Computed values

crystal & system & functional & remark & net spin on the atom (in its Voronoi cell) [electrons] \\
\hline
ferroelectric orthorhombic hafnium oxide & complex of an yttrium atom occupying a hafnium lattice site and an oxygen monovacancy, charge 0, spin 1/2, on the O site with 3 Hf at a mean 2.10 Å, about C1 symmetry, nucleus: Hf with 7 O at 2.04 to 2.26 Å, 3.51 Å from the atom with the most spin & DD-PBE0 on HSE06 geometries & the electron may be partly the host's own & 0.005 \\